Simulation summary

Co on La's site in hexagonal La2O3 (P-3m1) (charge +1, spin 5/2, about C3v symmetry, nucleus: La with 7 O at 2.36 to 2.67 Å, 3.99 Å from the atom with the most spin, mean of 6 alike) was studied in PBEsol on HSE06 geometries (remark: hardly checked against measurements for such a metal; the isotropic part lacks core polarization), where its A_iso(¹³⁹La) equals 4.34 MHz and its b(¹³⁹La) (A∥ = a_iso + 2b) equals 1.07 MHz.